{"compound": "MgZn2SnPN5", "space_group": "#4", "system": "substitutional aluminum on the tin site", "method": "r²SCAN+rVV10, against HSE06's band edges", "Al's acceptor level above the valence-band top [eV]": 0.55, "defect's deepest level, from the nearer band edge [eV]": 0.55}
{"compound": "CaSnN2", "space_group": "#166", "system": "substitutional aluminum on the tin site", "method": "r²SCAN+rVV10, against HSE06's band edges", "Al's acceptor level above the valence-band top [eV]": 0.36, "defect's deepest level, from the nearer band edge [eV]": 0.36}